Ti₄O₃N in Pm3̄m
functional: DFT (r2SCAN)
remark: has imaginary modes
most negative phonon frequency: -248 cm⁻¹
maximum phonon wavenumber: 535 cm⁻¹

elpasolite Cs2NaLaBr6 in Fm-3m
functional: r²SCAN+rVV10
remark: has imaginary modes
most negative phonon frequency: -25 cm⁻¹
maximum phonon wavenumber: 221 cm⁻¹
maximum longitudinal phonon frequency at the Gamma point: 221 cm⁻¹

In₄SnGeSe₈ in R3m
functional: r²SCAN+rVV10
remark: has imaginary modes
most negative phonon frequency: -33 cm⁻¹
maximum phonon wavenumber: 201 cm⁻¹

NH4TiOF3 in Pma2
functional: r²SCAN+rVV10
remark: has imaginary modes
most negative phonon frequency: -213 cm⁻¹
maximum phonon wavenumber: 3454 cm⁻¹
maximum longitudinal phonon frequency at the Gamma point: 3450 cm⁻¹

Ca2NbMoO6 in C2/m
functional: r²SCAN+U
remark: has imaginary modes
most negative phonon frequency: -121 cm⁻¹
maximum phonon wavenumber: 804 cm⁻¹

NiSi64 in P-43m
functional: DFT (r2SCAN)
remark: has imaginary modes
most negative phonon frequency: -39 cm⁻¹
maximum phonon wavenumber: 515 cm⁻¹

SrGa₂SiO₆ in C2/c
functional: DFT (r2SCAN)
remark: has imaginary modes
most negative phonon frequency: -36 cm⁻¹
maximum phonon wavenumber: 1105 cm⁻¹
maximum longitudinal phonon frequency at the Gamma point: 1105 cm⁻¹

LiBeB₁₄ in Imma
functional: DFT (r2SCAN)
remark: has imaginary modes
most negative phonon frequency: -215 cm⁻¹
maximum phonon wavenumber: 1123 cm⁻¹